First-principles data

1. F-terminated Si(111) (one F per surface Si atom), etch step (*Si)3SiF + H2O(g) → (*Si)3Si(OH) + HF(g) (H2O replacing F), lateral cell size: 1.15 nm²: transition-state theory on RPBE//r²SCAN+rVV10 (remark: r2SCAN+rVV10 missed its lab check on barriers) log10 of the rate of crossing the barrier in s⁻¹ (from the gas at 1 Torr, per free site, 25 °C) -17.8, log10 of the rate of crossing the barrier in s⁻¹ (from the gas at 1 Torr, per free site, 250 °C) -9.3, log10 of the rate of crossing the barrier in s⁻¹ (from the gas at 1 Torr, per free site, 600 °C) -4.7
2. chlorine-terminated m-HfO2(-111) with a Cl surface density of 9.2 nm⁻², reaction Hf* + 4 Cl* + 3 HI(g) → Hf vacancy + HfClI3(g) + 3 HCl(g) at a top Hf atom (originally bonded to 4 O and 3 Cl), in-plane supercell area: 1.31 nm2: rev-vdW-DF2//r²SCAN+rVV10 (remark: r2SCAN+rVV10 missed its lab check on which materials etch; includes the strain of a crowded layer; may include a rearrangement of the surface) overall reaction energy per atom removed 1.23 eV
3. substitutional F on the Se site in freestanding 1T-PtSe2 monolayer: r²SCAN+rVV10 most stable charge with Fermi level in mid gap 0.00 e
4. rupture of the Si–N linkage of Si(OH)3-NH2, a molecular model of silicon nitride, by HF together with H3PO4 in aqueous medium, associative reaction path, 1 M etchant as a preformed complex, 3 added explicit waters: LC-ωPBE-D3(BJ)/SMD//B3LYP-D4 (remark: this method missed its lab check) Gibbs energy of the reactant complex relative to the separated reactants (25 °C) -11.0 kJ/mol, Gibbs energy of the first transition state relative to the separated reactants (Si-F forms and H transfer, 25 °C) 3.9 kJ/mol, Gibbs energy of the intermediate relative to the separated reactants (adduct, 25 °C) -47.4 kJ/mol, Gibbs energy of the second transition state relative to the separated reactants (Si-N breaks, 25 °C) -15.8 kJ/mol, Gibbs energy of the product complex relative to the separated reactants (25 °C) -76.3 kJ/mol
5. amorphous Al2O3 with a surface OH density of 7.2 nm⁻², C atom (bonded to H and 2 C; one of 4 alike) of intact adsorbed benzotriazole, adsorbed at a surface density of 0.90 × 10¹⁴ per cm²: r²SCAN ΔSCF on r²SCAN+rVV10 geometries (remark: its lab check passed, but had no case like this; one small patch, and a learned potential made the glass; the surface is metastable, as it has a lower form) core-level C 1s binding energy (from the vacuum level of the adsorbate-free surface, calibrated to one measured line) 290.59 eV
6. gaseous NbO(NH2)3⁻, doublet, anion of: triamidooxoniobium: ωB97X-D3(BJ) Hirshfeld charge on the Nb atom 0.59 e, Hirshfeld charge on the O atom -0.57 e, least positive Hirshfeld charge on one amido ligand -0.36 e, most positive Hirshfeld charge on one amido ligand -0.31 e, Hirshfeld spin population on the Nb atom 0.84, Hirshfeld spin population on the O atom 0.01
7. intermediate of the gas-phase abstraction RhCl3 + CH3 → RhCl2 + CH3Cl, doublet, with both the old and the new bonds: ωB97X-D3(BJ) Rh-Cl distance (bond that the reaction breaks) 2.30 Å, Rh-Cl Mayer bond order (bond that the reaction breaks) 0.58, C-Cl distance (bond that the reaction forms) 1.79 Å, C-Cl Mayer bond order (bond that the reaction forms) 0.90
8. Σ31 (51-60)[0001] symmetric tilt grain boundary in hcp Ru: r2SCAN (remark: a lower structure may exist) radius of the largest interstitial hole, to the nearest nucleus 2.00 Å
9. reaction of the F⁻ anion with Si(NH2)3–NHSi(CH3)3 (model compound for SiCN) that cleaves the Si–N linkage in water, microsolvated by 3 extra waters, 1 mol/L etchant, associative route: ωB97M-V/SMD//B3LYP-D4 (remark: this method missed its lab check; ωB97M-V's Si-N barriers are far below those from measured etch rates) Gibbs energy barrier at 25 °C (largest rise from the reactants or any minimum reached first) 80.6 kJ/mol, log10 of the Eyring rate per bond in s⁻¹ (25 °C, 1 mol/L of etchant) -1.3, log10 of the second-order Eyring rate constant per bond in L mol⁻¹ s⁻¹ (25 °C, dilute limit) -1.3
10. the gas-phase dissociation EtSH⁺ → CH2SH⁺ + CH3, parent molecule: ethanethiol: ωB97M-V//ωB97X-D3(BJ) (remark: not checked against measurements) dissociation energy at 0 K 1.88 eV
11. methylated amorphous SiO2 (a model of SiOCH), with 2.8 Si-CH3 and 1.4 OH per nm², reaction Mo(CO)6 → Mo(CO)5* + CO, 1.45 nm² cell: rev-vdW-DF2//r²SCAN+rVV10 (remark: r2SCAN+rVV10 missed its lab check on barriers; one patch of a glass that a learned potential made; the slab may have a lower form) activation barrier (from the adsorbed state) 1.35 eV, transition-state energy (relative to the separated reactants) 0.86 eV
12. rutile TiO2 [P4_2/mnm], P-for-Ti substitution (P_{Ti}): DD-RSH-CAM distance from the P atom to its nearest neighbour, O (charge +1) 1.71 Å, displacement of the P atom from the lattice site (charge +1) 0.00 Å, distance from the P atom to its nearest neighbour, O (charge 0) 1.69 Å, displacement of the P atom from the lattice site (charge 0) 0.06 Å
13. an isolated pair of neutral Ni and Cs atoms, lowest electronic state found: scalar-relativistic r²SCAN highest occupied orbital energy (2.2 Å apart) -2.78 eV
14. amorphous In-Ga-Zn-O (In:Ga:Zn = 2:1:2), In atom (neighbours O at 2.09, 2.12, 2.20, 2.21 and 2.25 Å; nearest metal In at 3.09 Å; 2.49 Å from the defect) at an O vacancy holding two H (charge +1; as two H on metals; the missing O was bonded to 3 In and 1 Zn; nearest metals In at 2.0 Å, Zn at 2.1 Å, In at 2.3 Å, In at 2.5 Å and Zn at 3.6 Å): r2SCAN (remark: a learned potential made the glass; the structure isn't a minimum in HSE06; this form is never the stable one in HSE06) net s spin on the atom (in its PAW sphere) -0.002 electrons, net p spin on the atom (in its PAW sphere) -0.001 electrons, net d spin on the atom (in its PAW sphere) 0.002 electrons
15. sinoite (Si2ON2), S-for-O substitution (S_{O}), Δμi = 0 for all elements, relative to the elemental phases: rev-vdW-DF2 with HSE06 band edges (remark: not converged with the cell's size; not checked against measurements) formation energy with Fermi level in mid gap 3.96 eV, most stable charge with Fermi level in mid gap 0.00 e
16. dissociative electron ionisation of an isolated MoO2FCl molecule into MoO2F⁺, atomic chlorine and 2 outgoing electrons: PBE0-D3(BJ)//ωB97X-D3(BJ) (remark: not checked against measurements) thermochemical threshold energy at 0 K 13.85 eV
17. tetragonal MoSi2 [I4/mmm], interstitial Li (Li_{i}) diffusion: r2SCAN (remark: not checked against measurements) migration barrier (within the (001) plane) 2.00 eV, migration barrier (in all three dimensions) 3.12 eV
18. amorphous hydrogenated silicon carbide (a-SiC:H) containing 42 at.% hydrogen (Si40C44H60 model), reaction Si-H + H2 → Si-H + H2 of one molecule with one Si-H bond, at one Si–H bond of length 1.5 Å chosen for an energetically low product, with nearest neighbours 1 H and 3 C for the attacked atom and 1 Si for the leaving atom: rev-vdW-DF2 on r²SCAN+rVV10 geometries (remark: not checked against measurements; the glass is a bond-switching model) energy of the molecule beside the bond before it reacts (relative to the free gas and the empty glass) -0.09 eV
19. reaction [Sr(OH)(H2O)7]⁺(aq) ⇌ [Sr(OH)2(H2O)6](aq) + H⁺(aq): ωB97M-V/C-PCM//B3LYP-D4 with no outer waters and a literature proton hydration energy (remark: the same calculation in ωB97M-V/SMD missed its lab check) pKa at 25 °C 17.7
20. reaction Mo(N(CH3)2)4(g) + 20/3 O3(g) → Mo(s) + 8 CO2(g) + 12 H2(g) + 4 NO(g): r²SCAN+rVV10//rev-vdW-DF2 (remark: this method missed its lab check, putting depositions too far uphill) electronic reaction energy -35.52 eV, reaction free energy with each gas at 1 bar (200 °C) -47.68 eV, reaction free energy with each gas at 1 bar (300 °C) -49.75 eV, reaction free energy with each gas at 1 bar (400 °C) -51.85 eV
21. an isolated pair of neutral Rb and Bi atoms, lowest electronic state found, spin-unrestricted: scalar-relativistic r²SCAN net number of unpaired spins (1.5 Å apart) 0.00, net number of unpaired spins (1.6 Å apart) 0.00, net number of unpaired spins (1.8 Å apart) 0.00, net number of unpaired spins (2 Å apart) 0.00, net number of unpaired spins (2.2 Å apart) 0.00, net number of unpaired spins (2.4 Å apart) 2
22. amorphous In2O3 (a-In2O3), O atom (bonded to 4 In at 2.04 to 2.48 Å), undefected host, quenched structure no. 2: r2SCAN (remark: such values missed their lab check; a learned potential made the glass) quadrupole coupling C_Q of ¹⁷O 3.73 MHz, field-gradient asymmetry η 0.60
23. B2 YMg [Pm-3m]: r²SCAN + Boltzmann transport with electron-phonon scattering (remark: this method missed its lab check on Hall coefficients for a constant mean free path; may not be converged) ordinary weak-field Hall coefficient at 295 K (negative if electron-like) -0.092 ×10⁻¹⁰ m³/C, phonon-limited Hall mobility at 295 K 0.30 cm²/(V s)
24. the (21-31) twin boundary in hcp Os: r²SCAN + Landauer transport (remark: this method missed its lab check) specific resistance 1.26 fΩ m², mean electron reflection probability 60.7 %, Landauer conductance per area 0.4803 ×10¹⁵ S/m²
25. aqueous species Fe(C2H4NO2)(H2O)4⁺, octahedral, quintet, ligand bound by 1 amine N and 1 carboxyl O; ligand, in any protonation state: glycinate: ωB97M-V/SMD//B3LYP-D4 with no outer waters Wiberg bond order from Fe to the ligand's carboxyl O 0.23, Wiberg bond order from Fe to the ligand's amine N 0.19, lowest Wiberg bond order from Fe to water 0.14, highest Wiberg bond order from Fe to water 0.15
26. amorphous InGaZnO4 (a-InGaZnO4), Ga atom (bonded to 5 O; 3.67 Å from the defect) at an O vacancy (charge 0; the missing O was bonded to 2 Ga and 1 Zn; nearest metals Ga at 1.6 Å, Zn at 1.6 Å, Ga at 1.7 Å, Zn at 3.1 Å and In at 3.3 Å): LAK on r²SCAN geometries (remark: such values missed their lab check; a learned potential made the glass) quadrupole coupling C_Q of ⁷¹Ga 23.0 MHz
27. polar Pca2₁ Hf0.5Zr0.5O2 containing Cr on 6.25% of cation sites together with compensating O-site vacancies on 1.56% of O sites, fully relaxed, one Hf15Zr15Cr2O63 SQS, lowest unconstrained polarization switching pathway found for 32 f.u.: r²SCAN+rVV10 (remark: the saddle is unconfirmed) volume per cation site (at the transition state) 33.37 Å³, theoretical band gap (at the transition state) 1.79 eV
28. Si-terminated bare CoSi2(111) surface (outermost trilayer Si-Co-Si), Cl atom (bonded to Hf, and to Si of the surface; one of 2 alike) of intact adsorbed HfCl4, adsorbed at a surface density of 0.91 × 10¹⁴ per cm²: PBEsol ΔSCF on r²SCAN+rVV10 geometries (remark: its lab check passed, but had no case like this; at best metastable, as a reacted form is lower) core-level Cl 2p3/2 binding energy (from the Fermi level, calibrated to one measured line) 198.85 eV
29. orthorhombic ZrHfO4 [Cmmm], Ta at an interstitial site (Ta_{i}): DD-RSH-CAM (remark: a lower state may be missing; the carriers may be the host's own; a charge may not be stable; this method missed its lab check) lowest stable charge -3 e
30. gaseous AgCl(CNMe), name: chloro(methyl isocyanide)silver: CCSD(T)//ωB97X-D3(BJ) (remark: not checked against measurements) vertical ionization energy 9.17 eV, adiabatic ionization energy 9.14 eV, adiabatic electron affinity 0.58 eV, anion vertical detachment energy 1.65 eV
31. monoclinic ZrO2 [P21/c], Si on Zr's site, with the pure elements as reservoirs: rev-vdW-DF2 with HSE06 band edges (remark: not checked against measurements) formation energy with Fermi level in mid gap 4.47 eV, most stable charge with Fermi level in mid gap 0.00 e
32. Ir(111), with a quarter layer of O in fcc hollows (2×2), Ru atom (bonded to H and 10 C) of intact adsorbed RuCp2, coverage 0.98 per nm²: PBEsol ΔSCF on r²SCAN+rVV10 geometries (remark: its lab check passed, but had no case like this; partly dissociated, with a bond stretched by over 18%; its calibration, in a metal, may not carry over; less sure for a transition metal in a compound) core-level Ru 3d5/2 binding energy (from the Fermi level, calibrated to one measured line) 280.67 eV